[hybrid DFT (HSE06)] an N vacancy near the interface of SiO2 on the polar faces of GaN, 5.9 Å into the GaN from interface 2, the N face, (000-1), of GaN against SiO2, at a site bonded to 4 Ga (remark: one site in one model; a metastable level; this method missed its lab check): Fermi level position above the GaN VBM where the stable charge state changes between +2 and +1 = 0.45 eV, thermodynamic transition level (+2/+1), energy below the conduction band edge of GaN = 2.76 eV, thermodynamic transition level ε(+2/+1) relative to the valence band maximum of amorphous SiO2 = 1.53 eV, (+2/+1) charge transition level below the CBM of amorphous SiO2 = 5.94 eV